DFT results

compound & space group & case & method & remark & result & measured \\
\hline
B3 aluminum phosphide & - & (110) face, 5.8 Å thick layer & rSCAN & - & E_vac − E_VBM 5.84 eV & - \\
GeO4Si & Pmn21, orthorhombic & (100) face, 7.0 Å thick layer & PBEsol & - & computed smallest valence-to-conduction band gap at the same k-point 1.035 eV & - \\
NS3Tl3 & R3m, rhombohedral & - & PBE & doubtful: the gap is so narrow that the bands may be inverted & harmonic average of the effective mass of holes over crystal directions 0.679 m₀ & - \\
NiAl2 & Immm & (001) surface, 4.0 Å film & r2SCAN & - & electronic density of states near the Fermi level (within about 0.2 eV) 0.748 states/eV per atom & - \\
Al2CoCu & Pmn21, orthorhombic & - & PBE & - & electronic density of states near the Fermi level (within about 0.2 eV) 0.466 states/eV per atom & - \\
NaLiNb2O6 & R3 & - & PBE & - & computed largest energy gap near the Fermi level 3.066 eV; computed energy separation between the highest filled and lowest empty states 3.066 eV & - \\
GaAl5PAs5 & Pm & - & PET-OMat-S (machine-learned potential) & - & atomic volume 23.1 Å³ per atom & - \\
Ge3N8Si3 & Pm, monoclinic & oxygen substituting for nitrogen (site 6 of 8), x_O = 12.5% & PBEsol+D3 & - & computed largest energy gap near the Fermi level 1.279 eV; computed energy separation between the highest filled and lowest empty states 0.000 eV & - \\
NbWS4 & P-6m2 & neutral Nb vacancy, 24-atom cell, from the pure elements & PET-OMAD-S (machine-learned potential) & doubtful: it includes the strain energy of another functional's geometry & E_form 5.86 eV & - \\
Ge2N8Si3Zr & Pm, monoclinic & - & MACE-MPA-0 (machine-learned potential) & - & bulk modulus 167 GPa & - \\
GaAs & R-3m & (0001) surface, 6.7 Å film & WC & doubtful: it includes the strain energy of another functional's geometry & E_surf 0.81 J m⁻² & GaAs (zinc-blende, F-43m): surface energy = 0.86 J/m² ((110) face) \\
Al4GaN5 & R-3m, rhombohedral & - & HSE06 & - & computed largest energy gap near the Fermi level 4.646 eV; computed energy separation between the highest filled and lowest empty states 4.646 eV & - \\
ilmenite-type nickel titanate & - & neutral native nickel interstitial, supercell size: 40 atoms & PBE & - & max. displacement of host atoms 0.272 Å & - \\
AlGaP2 & P3m1, trigonal & (11-20) face, 3.9 Å thick layer & PBE+D3(BJ) & doubtful: it includes the strain energy of another functional's geometry & E_surf 0.86 J m⁻² & - \\
CdCl2 & R-3m & sheet, 1 layer & r²SCAN+D3(BJ) & - & E_vac − E_VBM 8.38 eV & - \\
Hf3N7Zr4 & P-1, triclinic & carbon substituting for nitrogen (next to 6 Zr), on 1 of 14 sublattice sites & r²SCAN+D3(BJ)-ATM & - & electronic density of states near the Fermi level (within about 0.4 eV) 0.298 states/eV per atom & - \\